DFT results

rev-vdW-DF2 run on *Ir(CH2CHCH2)3 → *Ir(CH2CHCH2)2(CH2CHCH) + *H on CO*-precovered Ir(111), 5.6 CO* nm⁻², lateral cell area: 1.61 nm² (remark: this method missed its lab check on clean surfaces' barriers; the barrier may be too high, as the path starts above the reactants' lowest state; the clean surface was searched harder than the layer; it binds differently on the clean surface) finished: transition-state destabilisation relative to the clean surface, both energies referenced to the gas (positive = less stable) = 0.67 eV
rev-vdW-DF2 run on the reaction Ru(CO)5* → Ru(CO)4* + CO* on Ru(0001) precovered with 7.5 NH per nm², 1.59 nm² cell (remark: this method missed its lab check on clean surfaces' barriers; the layer has a lower arrangement that the search missed) finished: transition-state destabilisation relative to the clean surface, both energies referenced to the gas (positive = less stable) = 0.20 eV
rev-vdW-DF2 run on the reaction Rh(acac)(CO)2* → Rh(CH3C(O)CHC(CH2)O)(CO)2* + H* on Rh(211) precovered with 7.9 NH per nm², 1.78 nm² cell, acac: acetylacetonate (remark: this method missed its lab check on clean surfaces' barriers; it binds differently on the clean surface) finished: transition-state destabilisation relative to the clean surface, both energies referenced to the gas (positive = less stable) = 3.22 eV